Simulation summary

Formula & System & Theory & Remark & Result \\
\hline
interstitial H in amorphous Ga-Zn oxide (Ga:Zn = 2:1) & 168-atom sample no. 5 & DD-PBE0 + transition-state theory with r²SCAN prefactors & a learned potential made the glass; the activation energy is too high, to judge by measurements & base-10 logarithm of the defect diffusivity in cm²/s at 100 °C in the +1 charge state -16.9; base-10 logarithm of the defect diffusivity in cm²/s at 200 °C in the +1 charge state -13.8; base-10 logarithm of the defect diffusivity in cm²/s at 300 °C in the +1 charge state -11.8; base-10 logarithm of the defect diffusivity in cm²/s at 400 °C in the +1 charge state -10.4 \\
ZnEt2 adsorbed on Si0.5Ge0.5(100)-(2×1), with one H on each dimer atom & 0.82 intact molecules per nm² & RPA+rSE@PBEsol//r²SCAN+rVV10 & not checked against measurements; one random arrangement of the alloy; at best metastable, as a reacted form is lower in r2SCAN+rVV10 & E$_{ads}$ (negative for stable adsorption) -0.57 eV \\